transition-state theory on rev-vdW-DF2//r2SCAN+rVV10 run on (101) surface of α-cristobalite SiO2 with a single-silanol density of 4.9 nm⁻², etch step (*O)3SiH + HCl(g) → (*O)2SiHCl + *OH (HCl breaking the Si-O back bond), A_cell = 1.63 nm² (remark: r2SCAN+rVV10 missed its lab check on barriers) finished: log₁₀[r(1 Torr, 25 °C)/s⁻¹] for reaction from the gas phase (r per free site) = -15.9, log₁₀[r(1 Torr, 250 °C)/s⁻¹] for reaction from the gas phase (r per free site) = -8.1, log₁₀[r(1 Torr, 600 °C)/s⁻¹] for reaction from the gas phase (r per free site) = -3.8, common logarithm of the rate coefficient in s⁻¹ for crossing the barrier from the adsorbed state at 25 °C = -13.4, common logarithm of the rate coefficient in s⁻¹ for crossing the barrier from the adsorbed state at 250 °C = -2.5, common logarithm of the rate coefficient in s⁻¹ for crossing the barrier from the adsorbed state at 600 °C = 3.3
transition-state theory on RPBE//r2SCAN+rVV10 run on Ge(100)-(2×1), with one H on each dimer atom, etch step (*Ge)GeF3 + H2O(g) → *GeH + GeF3(OH)(g) (H2O breaking the last Ge-Ge back bond; once the site has reacted with 2 HF), 1.28 nm² cell (remark: r2SCAN+rVV10 missed its lab check on barriers) finished: log₁₀[r(1 Torr, 25 °C)/s⁻¹] for reaction from the gas phase (r per free site) = -36.4, log₁₀[r(1 Torr, 250 °C)/s⁻¹] for reaction from the gas phase (r per free site) = -19.9, log₁₀[r(1 Torr, 600 °C)/s⁻¹] for reaction from the gas phase (r per free site) = -10.9
transition-state theory on RPBE//r2SCAN+rVV10 run on 4H-SiC(11-20) that is otherwise covered with H, reaction H2O(g) → OH* + H* (dissociative adsorption; OH goes to the Si atom and H to the C atom) at two bonded surface atoms (bare Si and bare C), in-plane supercell area 1.07 nm² (remark: r2SCAN+rVV10 missed its lab check on barriers) finished: log10 of the gas-surface reaction rate in s⁻¹ per free site at a reactant gas pressure of 1 Torr and 1350 °C = 3.1, log10 of the gas-surface reaction rate in s⁻¹ per free site at a reactant gas pressure of 1 Torr and 1600 °C = 3.1
transition-state theory on RPBE//r2SCAN+rVV10 run on Si(100)(2×1) with two Cl atoms per dimer (one on each Si), etch step (*Si)2(*SiCl)SnCl + Cl2(g) → (*Si)(*SiCl)SnCl2 + *SiCl (Cl2 breaking the Sn-Si back bond; Sn in place of the reacting Si atom), A_cell = 1.18 nm² (remark: r2SCAN+rVV10 missed its lab check on barriers; a higher saddle may lie on the way; a lower path may exist) finished: log₁₀[r(1 Torr, 25 °C)/s⁻¹] for reaction from the gas phase (r per free site) = -19.0, log₁₀[r(1 Torr, 250 °C)/s⁻¹] for reaction from the gas phase (r per free site) = -10.0, log₁₀[r(1 Torr, 600 °C)/s⁻¹] for reaction from the gas phase (r per free site) = -5.0